rev-vdW-DF2 run on Q³ α-cristobalite SiO2(101) surface (4.9 SiOH nm⁻²), band of the O-H stretch of hydrogen-bonded OH bonded to Hf and Si (one mode per cell) at the reacting site before the step O-HfCl3* + H2 → O-HfHCl2* + HCl (earlier: HfCl4 binds at O-H and loses Cl as HCl), supercell cross-section 1.6 nm² (remark: not checked against measurements) finished: infrared intensity (per cell, field normal to the surface) = 0.7 km/mol
r2SCAN+rVV10//rev-vdW-DF2 run on the reaction (CH3)3CNH2* → CH3C(CH2)(CH3)NH2* + H* on Mo(110) precovered with 10.7 CO per nm², 1.12 nm² cell (remark: the same calculation in rev-vdW-DF2 missed its lab check on clean surfaces' barriers; it binds differently on the clean surface) finished: energy of the transition state less that on the clean surface, both relative to the gas = 0.70 eV
ωB97M-V//r2SCAN+rVV10 run on CF2 on AlN(0001) where there are three F to every four outermost Al atoms, coverage 1.00 per nm², reacted: split into C (on Al and N) and 2 × F (on Al), 2 C-F bonds opened (remark: not checked against measurements; the slab has an unscreened polarization field; other products may be lower) finished: reactive adsorption energy from the gas (negative if exothermic) = -4.77 eV
ωB97M-V/C-PCM//B3LYP-D4 run on aq. reaction producing H2O + Al(OH)2(OPH2)(H2O) from H2O2 + Al(OH)2(PH2)(H2O), 1 M undissociated species in pure water, implicit solvent only (remark: checked against only a few measurements) finished: Gibbs energy of reaction at 25 °C = -414.1 kJ/mol
rev-vdW-DF2 run on CH3I adsorbed on Si-terminated Mo5Si3(110) (remark: this method missed its lab check on binding energies) finished: harmonic free energy of adsorption at 10 Pa (200 °C) = 0.24 eV, harmonic free energy of adsorption at 10 Pa (300 °C) = 0.47 eV, harmonic free energy of adsorption at 10 Pa (400 °C) = 0.69 eV
RPBE//r2SCAN+rVV10 run on pristine monoclinic WO3(001) slab after swapping 5.5 O atoms per nm² for 2 F atoms each, reaction O(surface) + F2(g) → 2 F(surface) + 1/2 O2(g), 1.08 nm^2 surface supercell (remark: not checked against measurements; a rebuilt layer, which a real surface needn't reach) finished: mean reaction energy (from zero up to this coverage) = -3.21 eV
G0W0@ωB97X-D3(BJ)//ωB97X-D3(BJ) run on gaseous Ni(allyl)(hfac), name: (allyl)(hexafluoroacetylacetonato)nickel (remark: not checked against measurements) finished: binding energy of occupied level 7 (counted from the highest, with levels of like energy grouped) = 11.5 eV, binding energy of occupied level 8 (counted from the highest, with levels of like energy grouped) = 12.0 eV, binding energy of occupied level 9 (counted from the highest, with levels of like energy grouped) = 12.5 eV, binding energy of occupied level 10 (counted from the highest, with levels of like energy grouped) = 13.9 eV, binding energy of occupied level 11 (counted from the highest, with levels of like energy grouped) = 13.9 eV, binding energy of occupied level 12 (counted from the highest, with levels of like energy grouped) = 14.3 eV
r2SCAN meta-GGA run on Hf0.5Zr0.5O2:Ba (Pca2₁, 3.12% cation-site substitution, 1.56% of O sites vacant for charge balance), polar-phase (001) in-plane lattice, ε∥ = +1%, this phase in its lowest-energy epitaxial orientation, single quasirandom Zr16Hf15BaO63 supercell (remark: not checked against measurements) finished: shortest edge of the pseudocubic cell = 5.038 Å, middle edge of the pseudocubic cell = 5.105 Å, longest edge of the pseudocubic cell = 5.341 Å
binary-encounter-Bethe (BEB) theory on Hartree-Fock orbitals with an ωB97M-V threshold run on gaseous Sc(allyl)3, name: tris(allyl)scandium (remark: not checked against measurements) finished: total electron-impact ionization cross section at 50 eV = 24.8 Å², total electron-impact ionization cross section at 70 eV = 26.0 Å², total electron-impact ionization cross section at 100 eV = 25.1 Å², total electron-impact ionization cross section at 200 eV = 19.8 Å², total electron-impact ionization cross section at 500 eV = 11.5 Å², total electron-impact ionization cross section at 1000 eV = 6.96 Å²
r2SCAN with HSE06 band edges + a hydrogenic model with r2SCAN's band mass run on luzonite Ga3AlAs4 (P-43m, No. 215), Mg(Ga) center, ordered phase of the alloy, optimal growth conditions for incorporation, chemical potentials of -1.28 eV (Mg) and -0.85 eV (Ga) relative to their elemental references (remark: not checked against measurements) finished: formation energy with Fermi level at valence band top (charge 0) = 1.13 eV
LC-ωPBE-D3(BJ)/SMD//B3LYP-D4 run on the aqueous cleavage of the Ge-O bond of Ge(OH)F2-OSiH3 (a cluster model of SiGe's oxide) by HCl, 3 further explicit waters, etchant at 1 mol/L, its parts already together, associative path (remark: this method missed its lab check; another path, with a much lower barrier, may be taken instead) finished: Gibbs energy barrier at 25 °C (largest rise from the reactants or any minimum reached first) = 34.3 kJ/mol, log10 of the Eyring rate per bond in s⁻¹ (25 °C, 1 mol/L of preassociated etchant) = 6.8
RPBE run on Al diffusion along the coincidence interface of Rh(111) with Al-terminated α-Al2O3(0001), near-coincidence 3:1 cell, rotated through 30°, Al2O3 layer under -2.2% and -2.2% in-plane strain (remark: the same calculation in r2SCAN missed its lab check; an idealized interface; the cell's two interfaces act on each other across the thin layer) finished: energy of the substitutional Al above the most stable state of Al there = 0.00 eV, energy of the pair of substitutional Al and a vacancy on Rh sites above the most stable state of Al there = 0.30 eV, energy of the Al interstitial or interstitialcy above the most stable state of Al there = 0.21 eV
binary-encounter-Bethe (BEB) theory on Hartree-Fock orbitals with an ωB97M-V threshold run on gaseous GeMe2Br, name: bromodimethylgermanium (remark: this method missed its lab check) finished: peak total electron-impact ionization cross section = 13.4 Å²
r2SCAN meta-GGA run on amorphous In-Ga oxide (In:Ga = 1:5), O atom (bonded to 2 Ga; to 3 Ga without the defect; 3.04 Å from the defect) at interstitial H (charge +1; as a hydroxyl; nearest metals Ga at 2.3 Å, Ga at 2.5 Å, Ga at 2.5 Å, Ga at 2.7 Å and Ga at 3.2 Å) (remark: such values missed their lab check; a learned potential made the glass) finished: quadrupole coupling C_Q of ¹⁷O = -5.64 MHz, field-gradient asymmetry η = 0.64
PBEsol + non-self-consistent spin-orbit coupling on rescaled r2SCAN geometries run on OsAl (Pm-3m, No. 221), freestanding (110) thin film (t = 1.48 nm), conduction along [1-10] at 300 K, 7 atomic planes thick (remark: not checked against measurements) finished: ballistic conductance per width = 15.4 G₀/nm, ballistic conductance per cross-sectional area = 0.806 ×10¹⁵ S/m², ratio to the bulk's ballistic conductance per area = 0.645, ratio to the bulk's conductivity (at the same constant relaxation time) = 0.476
r2SCAN with semicore states run on amorphous In-Ga-Zn oxide (In:Ga:Zn = 1:1:4), Zn atom (bonded to 4 O at 1.94 to 2.12 Å), defect-free, quenched sample 5 (remark: such values missed their lab check; a learned potential made the glass; the sign means little, as η is near 1) finished: quadrupole coupling C_Q of ⁶⁷Zn = -13.6 MHz
DD-PBE0 on HSE06 geometries run on monoclinic HfO2 (P21/c), Sc on Hf's site next to Sn on Hf's site, charge 0, spin 1/2, about C1 symmetry, nucleus: Hf with 7 O at 2.03 to 2.21 Å, 2.14 Å from the atom with the most spin finished: net spin on the atom (in its Voronoi cell) = -0.013 electrons
DFT (PBEsol) run on polar orthorhombic (Pca21) ZrO2 with Ge on 6.25% of the cation sites and Ti on 6.25% of the cation sites, stress-free, one quasi-random Zr28Ge2Ti2O64 cell (remark: not checked against measurements) finished: mean optical permittivity = 5.57
HSE06 on r2SCAN geometries run on amorphous oxide with a metal composition of In:Ga:Zn = 2:1:2, O atom (bonded to 1 Ga and 3 Zn; 2.99 Å from the defect) at an O vacancy with one H 3.2 Å away (charge -1; as H on metal; the missing O was bonded to 1 In, 1 Ga and 2 Zn; the metals nearest to the vacant site are Ga at 1.5 Å, In at 1.9 Å, Zn at 2.2 Å, In at 3.0 Å and In at 3.6 Å) (remark: such values missed their lab check; a learned potential made the glass; metals trap two of the electrons, and in HSE06 such forms are almost never as stable as charge +1) finished: quadrupole coupling C_Q of ¹⁷O = -4.02 MHz
ωB97X-D3(BJ) run on gaseous Mo(SiCl3)I3 finished: dipole moment = 2.70 D
r2SCAN on r2SCAN+rVV10 geometries run on hydrogenated a-Si containing 10 atomic percent hydrogen (represented by H12Si108), reaction Si-H + HBr → Si-Br + H2 of one molecule with one Si-H bond, one 1.5 Å Si–H bond chosen for a low-energy product, attacked Si bonded to 1 H and 3 Si, leaving H bonded to 1 Si (remark: not checked against measurements; a learned potential made the glass; some cells of the glass have a lower form) finished: energy of the molecule beside the bond before it reacts (relative to the free gas and the empty glass) = 0.61 eV
TASK on r2SCAN+rVV10 geometries run on ferroelectric orthorhombic (Pca2_1) Hf0.5Zr0.5O2(001) sandwiched between short-circuited Si-terminated CoSi2(001) electrodes, 8 cation planes thick, ordered alloy, fluorite-type CoSi2 strained to fit the film, abrupt single-domain model, polarization counted from cubic fluorite, with 1/2 O removed and 1/2 F added for each outermost cation at its top interface (remark: not checked against measurements; the electrode is strained by up to 5.1%; such voltages were far off in lab checks, mostly with the wrong sign) finished: built-in voltage (top electron barrier minus bottom, at zero displacement field) = -0.03 V
HSE06 on r2SCAN geometries run on F-43m InSb containing 9.0×10²⁰ cm⁻³ of Si_Sb defects (6.25% of Sb sites), ordered neutral dopants, r2SCAN+rVV10 lattice parameters of the pristine host, spin-orbit coupling neglected (remark: not checked against measurements) finished: Fermi level below the valence band edge (undoped host with as many holes in jellium) = 0.316 eV
r2SCAN with spin–orbit coupling run on YCoGe2 (Cmcm) (remark: not checked against measurements) finished: product ρλ of resistivity and mean free path (constant mean free path, along a) = 11.7 ×10⁻¹⁶ Ω m², product ρλ of resistivity and mean free path (constant mean free path, along b) = 37.0 ×10⁻¹⁶ Ω m², product ρλ of resistivity and mean free path (constant mean free path, along c) = 9.37 ×10⁻¹⁶ Ω m², product ρλ of resistivity and mean free path (constant mean free path, averaged over directions) = 13.7 ×10⁻¹⁶ Ω m²
optB88-vdW//rev-vdW-DF2 run on SiH3N(CH3)2 on a NiSi(010) surface terminated by both Ni and Si atoms (indexed with b < a < c) (remark: the same calculation in rev-vdW-DF2 missed its lab check; some starts fell apart, so it may be short-lived) finished: adsorption energy (negative if bound) = -1.55 eV, formation energy (against CH4(g), NH3(g), SiH4(g) and H2(g)) = 0.02 eV
r2SCAN+rVV10 run on a shorted capacitor of tetragonal (P4mm) PbTiO3 (001) on SrO-ended SrRuO3(001) and under Ag(001), 17 cation planes thick, ending in TiO2, cubic perovskite SrRuO3 and fcc Ag strained to fit the film, abrupt single-domain model, polarized away from the top interface (remark: not checked against measurements; the top electrode is strained by up to 5.0%) finished: out-of-plane strain in the film's middle (relative to the bulk at the same in-plane lattice) = -2.7 %
ωB97X-D3(BJ) run on initial complex of Ga(CH3)3 with SiCl(CH3)3 on the gas-phase ligand-exchange pathway to Ga(CH3)2Cl + Si(CH3)4, spin singlet finished: entropy at 298 K and 1 bar relative to the separated reactants = -152.8 J/(mol K), total Hirshfeld charge on the first reactant's atoms = -0.18 e
r2SCAN on r2SCAN+rVV10 geometries run on a free-standing (001) film of 6 cation layers cut from antipolar orthorhombic (Pbca) Hf0.5Zr0.5O2, indexed on a 10.0 × 5.2 × 5.1 Å cell, Hf and Zr in alternate planes, at -3% biaxial strain, bare (remark: not checked against measurements; it may have no barrier to the lower form; only metastable) finished: surface energy (mean of both faces, relative to the equally strained crystal) = 1.9 J/m², energy relative to the bulk monoclinic (P21/c) phase without strain = 629.0 meV per cation, magnitude of the difference between its faces' vacuum levels = 0.00 eV
optB86b-vdW on r2SCAN geometries run on Ta2C (P-3m1, No. 164), iron diffusion by exchange with a vacancy, substitutional on the Ta site, paired with V_Ta (remark: the same calculation in r2SCAN missed its lab check) finished: activation energy of diffusion at a fixed vacancy concentration = 2.25 eV
PBE0-D3(BJ)//ωB97X-D3(BJ) run on gas-phase proton-transfer reaction Ta(NH2)3Cl2 + NH3 → Ta(NH2)4Cl + HCl (remark: the same calculation in ωB97M-V missed its lab check on activation energies; the saddle lies below the separated products) finished: activation enthalpy at 298 K (from separated reactants, singlet path) = 31.3 kJ/mol
transition-state theory with Eckart tunneling on ωB97M-V//ωB97X-D3(BJ) run on gas-phase oxidative addition Ru(C2H5)Cp(CO) + HF → RuH(C2H5)CpF(CO) (remark: this method missed its lab check on rates; part of the path wasn't followed, so the barrier may be higher; may be far slower at low pressure) finished: log10 of the reaction probability per collision (100 °C, high-pressure limit) = -16.0, log10 of the reaction probability per collision (200 °C, high-pressure limit) = -13.5, log10 of the reaction probability per collision (300 °C, high-pressure limit) = -11.8, log10 of the reaction probability per collision (400 °C, high-pressure limit) = -10.6
r2SCAN ΔSCF run on amorphous oxide with a metal composition of In:Ga:Zn = 1:4:1, Ga atom (with a share of the trapped electrons; neighbours O at 1.88, 1.89 and 2.01 Å; nearest metal Ga at 2.43 Å; 1.48 Å from the defect) at an O vacancy (charge 0; the missing O was bonded to 3 Ga; nearest metals Ga at 1.5 Å, Ga at 1.6 Å, Ga at 2.6 Å, Ga at 3.5 Å and Zn at 3.5 Å) (remark: not checked against measurements; a learned potential made the glass) finished: core-level Ga 2p binding-energy shift (relative to its element's mean in the defect-free film) = -0.42 eV